3R-MoS₂ in R3m, no. 160; vdW-DF-C09; lowest zone-center optical phonon frequency (negative if imaginary): 286.0 cm^-1